Calculated properties

Q: What does r2SCAN on r2SCAN+rVV10 geometries give for a surface Ir atom (bonded to 9 Ir, and to C of the adsorbate; 1.1 Å below the adsorbate-free surface's top heavy atom) beside intact adsorbed CF on Ir(111) slab with a p(2×2) array of O adatoms in threefold fcc positions (¼ monolayer) (surface concentration Γ = 0.98 nm⁻²) (remark: at best metastable, as a reacted form is lower; a bond of the surface opens)?
A: The Bader charge on Ir in the ground state is 0.07 e and the Bader charge on Ir in the core-hole state, including the charge of the hole is -0.10 e.